{"formula": "titanium trialuminide", "sg": "#139", "case": "Cᵢ center, most stable site, C next to 4 Al and 2 Ti", "xc": "r2SCAN", "shortest C-Al distance [Å]": 1.99, "shortest C-Ti distance [Å]": 2.02, "distance of C from the nearest ideal Ti site [Å]": 1.91}
{"formula": "non-crystalline SiO₂ carrying 4.1 OH per nm² of surface", "case": "surface Si atom (bonded to 3 O, and to S of the adsorbate; 1.7 Å below the adsorbate-free surface's top heavy atom) beside the adsorbed product of the step OH* + EtSH → SEt* + H2O, coverage 0.69 per nm²", "xc": "r2SCAN ΔSCF on r2SCAN+rVV10 geometries", "remark": "its lab check passed, but had no case like this; one small patch, and a learned potential made the glass; the surface is metastable, as it has a lower form; the product may have lower forms", "core-level Si 2p3/2 binding energy (from the vacuum level of the adsorbate-free surface, calibrated to one measured line) [eV]": 108.37, "core-level Si 2p3/2 binding-energy shift (relative to the substrate's own line) [eV]": -0.49, "initial-state part of the Si 2p3/2 shift (relative to the substrate's own line) [eV]": -0.18, "final-state (screening) part of the Si 2p3/2 shift (relative to the substrate's own line) [eV]": -0.31}
{"formula": "process LaH(g) + e⁻ → La(g) + H⁺(g) + 2e⁻", "xc": "PBE0-D3(BJ)//ωB97X-D3(BJ)", "remark": "not checked against measurements; includes a large, rough spin-orbit shift; an atom's spin-orbit lowering may be too small", "thermochemical threshold energy at 0 K [eV]": 16.24}
{"formula": "adsorbate-free Ru (0001) facet", "case": "O atom (bonded to C and Hf) of intact adsorbed Hf(OMe)4, coverage 0.99 per nm²", "xc": "r2SCAN on r2SCAN+rVV10 geometries", "remark": "the hole is probably overscreened in this small cell", "Bader charge of O (with the core hole, counting its charge) [e]": -0.72, "adsorbate's gain of Bader electrons with the core hole (which overstates the charge transfer)": 0.64}
{"formula": "bixbyite In2O3", "sg": "Ia-3", "case": "interstitial O, charge 0, atom: In with 7 O at 2.16 to 2.24 Å, 2.2 Å from the defect", "xc": "r2SCAN ΔSCF", "remark": "such values missed their lab check, which had only other elements", "core-level In 3d binding-energy shift (relative to the same site in the perfect crystal) [eV]": -0.03, "core-level In 3d binding-energy shift (relative to the mean over In's sites in the perfect crystal) [eV]": -0.02, "initial-state part of the In 3d shift (relative to the same site in the perfect crystal) [eV]": -0.08, "final-state (screening) part of the In 3d shift (relative to the same site in the perfect crystal) [eV]": 0.05}
{"formula": "amorphous In-Ga-Zn-O (In:Ga:Zn = 1:1:4)", "case": "Zn atom (bonded to 3 O and 1 H; to 4 O without the defect; 1.77 Å from the defect) at an O vacancy holding one H (charge +1; as H on metal; the missing O was bonded to 1 In and 3 Zn; nearest metals Zn at 1.7 Å, Zn at 1.9 Å, In at 2.2 Å, Zn at 2.5 Å and Ga at 3.6 Å)", "xc": "r2SCAN", "remark": "not checked against measurements; a learned potential made the glass; without the cell's charged background, about 0.2 eV higher per unit of positive charge; with the core hole its sign may differ", "initial-state Zn 1s binding-energy shift (relative to its element's mean in the defect-free film) [eV]": 0.60, "initial-state Zn 1s binding-energy shift (relative to the same atom without the defect) [eV]": 0.81}
{"formula": "amorphous In-Ga-Zn-O (In:Ga:Zn = 2:1:1)", "case": "In atom (bonded to 5 O at 2.03 to 2.31 Å), defect-free, quenched sample 1", "xc": "HSE06 on r2SCAN geometries", "remark": "such values missed their lab check, which had only other elements; a learned potential made the glass", "quadrupole coupling C_Q of ¹¹⁵In [MHz]": -123}
{"formula": "gaseous InMe2Br", "case": "name: bromodimethylindium", "xc": "binary-encounter-Bethe (BEB) theory on Hartree-Fock orbitals with an ωB97M-V threshold", "remark": "not checked against measurements", "total electron-impact ionization cross section at 70 eV [Å²]": 14.0, "total electron-impact ionization cross section at 100 eV [Å²]": 13.4, "total electron-impact ionization cross section at 200 eV [Å²]": 10.6, "total electron-impact ionization cross section at 500 eV [Å²]": 6.25, "total electron-impact ionization cross section at 1000 eV [Å²]": 3.81}
{"formula": "amorphous-phase InGaZnO₄", "case": "Ga atom (bonded to 4 O at 1.83 to 1.87 Å), defect-free, quenched sample 1", "xc": "r2SCAN", "remark": "such values missed their lab check; a learned potential made the glass", "quadrupole coupling C_Q of ⁷¹Ga [MHz]": -7.4, "field-gradient asymmetry η": 0.74}
{"formula": "initially clean Ag(100) after adsorption of 0.8 Cl atoms per nm²", "case": "reaction Cl(g) → Cl(surface), 1.33 nm² cell", "xc": "RPBE//r2SCAN+rVV10", "remark": "r2SCAN+rVV10 missed its lab check", "mean reaction energy (from zero up to this coverage) [eV]": -2.66}
{"formula": "monoclinic hafnium(IV) oxide", "sg": "#14", "case": "Ti_Hf center, net spin 1 μB at charge +1 and 0 μB at charge 0", "xc": "DD-r2SCAN + one-dimensional multiphonon theory with HSE06 coupling", "remark": "the carrier changes its orbital on the way; the host also self-traps holes; from an extrapolated curve; near or past the s-wave limit, so it only shows fast capture; such values missed their lab check badly, and real capture can be far faster", "direct multiphonon capture cross-section at 300 K (hole capture at charge 0) [cm²]": 2.3e-14}
{"formula": "amorphous In-Ga-Zn-O (In:Ga:Zn = 1:1:2)", "case": "Zn atom (neighbours O at 1.91, 1.95, 2.00 and 2.05 Å; nearest metal Zn at 3.00 Å), defect-free, quenched sample 5", "xc": "r2SCAN ΔSCF", "remark": "not checked against measurements; a learned potential made the glass", "core-level Zn 2p binding-energy shift (relative to its element's mean in the defect-free film) [eV]": -0.20}
{"formula": "aluminium", "sg": "#225", "case": "interstitial hydrogen paired with off-centre substitutional sulfur on the aluminum site, 108-site supercell", "xc": "RPBE on rescaled r2SCAN geometries", "remark": "not checked against measurements; takes r2SCAN's k-mesh correction, which is too large for this functional; may include binding to the vacancy beside S", "binding energy (of the most stable configuration found, positive if they attract) [eV]": 0.319}
{"formula": "gaseous SH(OMe)⁺", "case": "doublet, cation of: hydrido(methoxo)sulfur", "xc": "ωB97X-D3(BJ)", "zero-point energy [eV]": 1.403, "lowest harmonic wavenumber [cm-1]": 61, "highest harmonic wavenumber [cm-1]": 3221}
{"formula": "adlayer of acac on Si-terminated NiSi2(111)", "case": "1.15 nm² cell, acac: acetylacetonate", "xc": "r2SCAN+rVV10//rev-vdW-DF2", "remark": "not checked against measurements; the surface itself rearranges; a forced packing, past saturation", "mean formation energy per adsorbate (6.1 per nm², against CH4(g), H2O(g) and H2(g)) [eV]": 5.92}
{"formula": "the reaction CHNH2* → CHNH* + H* on Mo(110)", "xc": "rev-vdW-DF2", "N-H distance in the transition state (breaking bond) [Å]": 1.41, "magnitude of the transition state's imaginary frequency (rigid slab) [cm-1]": 1253, "net Bader charge on the adsorbate in the transition state [e]": -0.91, "zero-point correction to the forward barrier [eV]": -0.17}